First-principles data

HSE06 ΔSCF on r2SCAN+rVV10 geometries predicts that a surface Mg atom (bonded to 5 O, and to N of the adsorbate; 0.1 Å above the adsorbate-free surface's top heavy atom; one of 2 alike) beside intact adsorbed N2H4 on clean MgO(100) slab (surface concentration Γ = 0.71 nm⁻²) has a core-level Mg 2p3/2 binding-energy shift (relative to the substrate's own line) of 0.67 eV.